DFT results

Task: estimate the hybrid DFT (HSE06) result for the (110) surface of AgGeTaO5 (space group C2/c) (ending in O over AgGe, from the bulk band edges).
Answer: ionisation energy 7.55 eV

Task: estimate the DFT (r2SCAN) result for the (111) ZnIr2S4 surface (space group Fd-3m) (outermost layer half a layer of Ir, subsurface Zn, from the bulk band edges).
Answer: ionisation energy 4.87 eV

Q: What does DFT (r2SCAN) give for the (100) Ba2Ga2SiO7 surface (space group P21) (outermost layer half a layer of Ba, subsurface O, from the bulk band edges)?
A: The ionisation energy is 2.87 eV.

Task: estimate the DFT (r2SCAN) result for the (010) surface of WO3 (space group Pbcm) (ending in O over W, from the bulk band edges).
Answer: ionisation energy 8.06 eV

Task: estimate the hybrid DFT (HSE06) result for the (010) Sr2P2S6 surface (space group P21/c) (outermost layer S, subsurface S, from the bulk band edges).
Answer: ionisation energy 6.88 eV

Q: What does DFT (r2SCAN) give for the (010) surface of KNbO3 (space group Amm2) (ending in half a plane of O over KNbO, from the bulk band edges)?
A: The ionisation energy is 6.82 eV.

Q: What does hybrid DFT (HSE06) give for the (010) ordered AgTe0.5S1.5 surface (space group Cc) (outermost layer S, subsurface Ag and S, from the bulk band edges)?
A: The ionisation energy is 5.94 eV.

Task: estimate the r2SCAN+rVV10 result for the (110) surface of HgZn3Te4 (space group Pmn21) (ending in HgTe over ZnTe, from the bulk band edges).
Answer: ionisation energy 5.20 eV

Q: What does r2SCAN+rVV10 give for the (0001) W3Se2S4 surface (space group P3m1) (outermost layer Se, subsurface W, Se and S, from the bulk band edges)?
A: The ionisation energy is 5.21 eV.

Q: What does hybrid DFT (HSE06) give for the (010) MgHg2Te3 surface (space group Cc) (outermost layer MgHgTe2, subsurface Hg2Te2, from the bulk band edges)?
A: The ionisation energy is 5.53 eV.

Task: estimate the r2SCAN+rVV10 result for the (101) surface of chalcopyrite CuGaTe2 (space group I-42d) (ending in Te over Ga, from the bulk band edges).
Answer: ionisation energy 4.82 eV

Q: What does hybrid DFT (HSE06) give for the (11-20) surface of CdInSbTe (space group R3m) (ending in CdInSbTe over CdInSbTe, from the bulk band edges)?
A: The ionisation energy is 5.16 eV.

Q: What does hybrid DFT (HSE06) give for the (100) AgGaGeSe4 surface (space group I-4) (outermost layer half a layer of Se, subsurface half a layer of Se and AgGaGe, from the bulk band edges)?
A: The ionisation energy is 6.83 eV.

Task: estimate the hybrid DFT (HSE06) result for the (01-12) BiCr3(BO3)4 surface (space group R32) (outermost layer O, subsurface BiBO (out of BiCrB2O2) and O, from the bulk band edges).
Answer: ionisation energy 6.17 eV

Task: estimate the hybrid DFT (HSE06) result for the (010) Y3BiO7 surface (space group P-1) (outermost layer 3 O, subsurface Y, from the bulk band edges).
Answer: ionisation energy 7.05 eV

Task: estimate the r2SCAN+U result for the (110) Cs3NiF7 surface (space group P4/mbm) (outermost layer half a layer of Cs2F2, subsurface Cs, from the bulk band edges).
Answer: ionisation energy 5.96 eV